Simulation summary

We ran LDA on BaAl2ZrO6 in P4/mmm (remark: doubtful: it includes the strain energy of another functional's geometry) and found that its energy of formation is -3.26 eV/atom.